Calculated properties

substrate-free ZrO2 film 6 cation layers thick, cut parallel to the (-111) plane of the monoclinic P21/c crystal, bare, doped with 1 N for O and 1 F for O per 44 Å² cell, dopants in the second cation layer | one-shot HSE06 on r2SCAN+rVV10 orbitals and geometries (remark: not checked against measurements) | E_sol(N), HF and NH3 consumed, H2O released 1.441 eV per N
aqueous reaction S(O)2(OH)(OOH) + H16O2Si10 (SMILES O[Si]1(O)[SiH]2[SiH2][SiH]3[SiH2][SiH]([SiH2]2)[SiH2][SiH]1[SiH2]3) → H2SO4 + H16O3Si10 (SMILES O[Si]1(O)O[SiH]2[SiH2][SiH]3[SiH2][SiH]([SiH2]2)[SiH2][SiH]1[SiH2]3), un-ionized molecules at 1 M in pure water, without explicit solvation | r2SCAN-D4/SMD//B3LYP-D4 (remark: checked against only a few measurements) | free-energy change ΔG from reactants to products at 25 °C -522.3 kJ mol⁻¹
clean copper (111) surface, reaction C5H5* + H* → CpH (ligand's removal by adsorbed hydrogen; following CpH → C5H5* + H*), surface supercell of 0.88 nm² | RPBE//r2SCAN+rVV10 (remark: not checked against measurements) | activation energy barrier (E_a) 1.01 eV | reverse barrier height with respect to the products in their adsorbed state 0.74 eV | maximum uphill energy along the full pathway through desorption, from any state to any later one 1.01 eV
fluorinated α-Al2O3(0001), with 15.3 bridging F per nm², then modified (O replaced by 2 F: 0.7 per nm²), recoil ejection of F from the surface, individual trajectory of fluorine recoiling perpendicularly outward from the very top of the slab, initial kinetic energy 8.38 eV, 1 F–Al bond to the surface, 0 K, 1.37 nm² cell | r2SCAN molecular dynamics | outward normal displacement of F at t = 6.11 fs 0.53 Å | outward normal displacement of F at t = 13.46 fs 1.06 Å | outward normal displacement of F at t = 21.12 fs 1.50 Å | outward normal displacement of F at t = 32.84 fs 2.03 Å | outward normal displacement of F at t = 47.78 fs 2.56 Å | outward normal displacement of F at t = 65.56 fs 3.07 Å
NbB2 (P6/mmm), Nb-site vanadium | r²SCAN | net Bader charge of vanadium 1.28 e | V site moment, m(V) 1.15 μB | relaxation volume -3.0 Å3 | minimum V-B distance 2.41 Å | minimum V-Nb distance 3.10 Å
OH-covered a-SiO2 with 4.1 OH sites per nm², reaction O-H* + O-Ti(C5H5)(NMe2)2* → (O)2Ti(C5H5)(NMe2)* + HNMe2 (later ligand exchange; following O-H* + TiCp(NMe2)3 → O-Ti(C5H5)(NMe2)2* + HNMe2; the grafted Ti is bonded to one O of the surface), simulation cell of area 1.45 nm² | transition-state theory on HSE06-D3(BJ)//r2SCAN+rVV10 (remark: r2SCAN+rVV10 missed its lab check on barriers; one patch of a glass that a learned potential made) | decadic logarithm of the unimolecular rate constant in s⁻¹ for barrier crossing at 100 °C 9.2 | decadic logarithm of the unimolecular rate constant in s⁻¹ for barrier crossing at 200 °C 9.9 | decadic logarithm of the unimolecular rate constant in s⁻¹ for barrier crossing at 300 °C 10.4 | decadic logarithm of the unimolecular rate constant in s⁻¹ for barrier crossing at 400 °C 10.7
monoclinic HfO2 (P21/c), Sn on Hf's site next to interstitial N, charge 0, spin 1/2, about C1 symmetry, nucleus: Sn with 5 O at 2.02 to 2.14 Å and 1 N at 2.09 Å, part of the defect, 2.09 Å from the atom with the most spin | DD-PBE0 on HSE06 geometries | local spin population from Voronoi analysis -0.003 electrons
adlayer of ZrCp on Al-terminated D023-ZrAl3(110), A = 2.45 nm² | rev-vdW-DF2 | φ (coverage 0.4 nm⁻²) 4.15 eV | average Bader charge per adsorbate at a coverage of 0.4 nm⁻² 0.65 e | φ (coverage 0.8 nm⁻²) 4.11 eV | average Bader charge per adsorbate at a coverage of 0.8 nm⁻² 0.64 e | φ (coverage 1.6 nm⁻²) 4.08 eV | average Bader charge per adsorbate at a coverage of 1.6 nm⁻² 0.63 e